Crystal, Symmetry, Functional, Result
Ca₅PbBr₁₂, C2/m, r2SCAN, r²SCAN energy gap without spin-orbit interaction 4.29 eV
MgAu₁₁, Cmmm, r2SCAN, ωp 7.29 eV; rms band velocity at the Fermi level 11.3 ×10⁵ m/s; electrical resistivity times electron MFP 10.9 ×10⁻¹⁶ Ω m²; lowest free-carrier plasma energy 7.05 eV; maximum Drude plasma frequency 7.43 eV; ρ0λ along the best axis 10.6 ×10⁻¹⁶ Ω m²
Ca₂FeN₂, Pnma, r2SCAN, number of electrons in occupied 3d states per Fe atom 6.3; occupied Fe 3d band centre relative to the VBM -2.99 eV; number of electrons in occupied 2p states per N atom 4.6; occupied N 2p band centre relative to the VBM -2.84 eV
C₁₀H₂₁ClN₂O, P2₁, r2SCAN+rVV10, energy separation between the two highest valence bands 0.00 eV